First-principles data

Task: estimate the PET-OMAD-S (machine-learned potential) result for wurtzite gallium arsenide.
Answer: ΔE relative to the ZB phase 3.83 meV atom⁻¹

Q: What does MS2 give for SiGe (P-6m2, No. 187)?
A: The ΔE relative to the ZB phase is 2.18 meV atom⁻¹.

Task: estimate the r2SCAN result for zinc telluride (ZnTe) (P6422, No. 181).
Answer: ΔE relative to the ZB phase 163.0 meV atom⁻¹

Q: What does LDA give for MgTe (R3m)?
A: The ΔE relative to the ZB phase is -0.39 meV atom⁻¹.

Task: estimate the HSE06 result for rocksalt gallium phosphide (remark: doubtful: it includes the strain energy of another functional's geometry).
Answer: ΔE relative to the ZB phase 520.8 meV atom⁻¹

Task: estimate the HSE06 result for wurtzite aluminum arsenide (P63mc, No. 186) (remark: doubtful: it includes the strain energy of another functional's geometry).
Answer: ΔE relative to the ZB phase 5.58 meV atom⁻¹

Q: What does HSE06 give for boron phosphide (BP) (Fm-3m, No. 225) (remark: doubtful: it includes the strain energy of another functional's geometry)?
A: The ΔE relative to the ZB phase is 1252 meV atom⁻¹.

Q: What does r2SCAN+D3(BJ) give for BeSe (P63/mmc)?
A: The ΔE relative to the ZB phase is 542.8 meV atom⁻¹.

Q: What does WC give for BeO (I4/m)?
A: The ΔE relative to the ZB phase is 99.26 meV atom⁻¹.

Q: What does GFN1-xTB (tight binding) give for rock-salt AlP (Fm-3m)?
A: The ΔE relative to the ZB phase is 184.2 meV atom⁻¹.

Q: What does RPA@r2SCAN give for wurtzite GaSb (P63mc)?
A: The ΔE relative to the ZB phase is 11.19 meV atom⁻¹.

Q: What does revTPSS give for cadmium oxide (CdO) (R3m, No. 160)?
A: The ΔE relative to the ZB phase is -8.52 meV atom⁻¹.

Task: estimate the LDA result for indium phosphide (InP) (P42/mnm, No. 136).
Answer: ΔE relative to the ZB phase 75.75 meV atom⁻¹

Task: estimate the r2SCAN+SOC result for w-boron arsenide (remark: doubtful: it includes the strain energy of another functional's geometry).
Answer: ΔE relative to the ZB phase 11.65 meV atom⁻¹

Task: estimate the PET-OMat-S (machine-learned potential) result for B1 beryllium telluride.
Answer: ΔE relative to the ZB phase 512.4 meV atom⁻¹

Task: estimate the PET-MAD-S 1.6+D3(BJ) (machine-learned potential) result for wurtzite HgS (P63mc).
Answer: ΔE relative to the ZB phase -1.09 meV atom⁻¹